HSE06 hybrid DFT predicts that an interstitial H2 molecule in amorphous In-Ga-Zn oxide (In:Ga:Zn = 2:1:3) (Fermi level at the conduction band minimum, against H2 gas) (remark: a learned potential made the glass; not checked against measurements) has a standard deviation in the energy of formation of non-dissociated H2 across sites adjoining voids (net charge 0) of 0.16 eV.

HSE06 hybrid DFT predicts that a water impurity in amorphous In2O3 (one extra H2O, in molecular form or as two OH groups) (Fermi level at the conduction band minimum, against water vapour) (remark: a learned potential made the glass; not checked against measurements, and a related check on crystals missed; without dispersion) has a standard deviation over sites beside voids of the formation energy (charge 0, as two hydroxyls) of 0.29 eV and a standard deviation over sites beside voids of the formation energy (charge 0, as a whole molecule) of 0.25 eV.

HISS predicts that N2 as a molecular interstitial in an amorphous oxide with cation composition In:Zn = 1:1 (Fermi level at the bottom of the conduction band, with N2 gas as the reference state) (remark: a learned potential made the glass; not checked against measurements; without dispersion) has a standard deviation of the energy of formation at charge 0 across sites neighbouring voids of 0.62 eV.

DD-PBE0 predicts that interstitial N2 in a-InGaZnO with In:Ga:Zn = 2:1:2 (Fermi level at the bottom of the conduction band, with N2 gas as the reference state) (remark: a learned potential made the glass; not checked against measurements; without dispersion) has a standard deviation of the energy of formation at charge 0 across sites neighbouring voids of 0.49 eV.